Task: estimate the ωB97M-V//ωB97X-D3(BJ) result for the gas-phase ion-pair formation e⁻ + Rh(iPr-amd) → Rh⁻ + iPr-amd⁺ (rearranged) + e⁻ (iPr-amd: N,N'-diisopropylacetamidinato) (remark: not checked against measurements; a ground state's spin is unsure; spin-contaminated; an atom's spin-orbit lowering may be too small).
Answer: thermochemical threshold energy at 0 K 7.66 eV